Calculated properties

| formula | space group | case | method | remark | highest zone-center phonon frequency [cm⁻¹] |
|---|---|---|---|---|---|
| Sr2MoMnO6 | P4/mmm | - | PET-OMat-S (machine-learned potential) | without LO-TO splitting | 650 |
| InAgO | F-43m | on the lattice of NaAgO | GGA-PBE | without LO-TO splitting | 194 |
| CaMoSe2Cl | I-4m2 | - | PET-OMat-S (machine-learned potential) | without LO-TO splitting | 269 |
| Sn3Si3C4Ge2 | P3m1 | - | PET-MAD-S 1.6 (machine-learned potential) | without LO-TO splitting | 869 |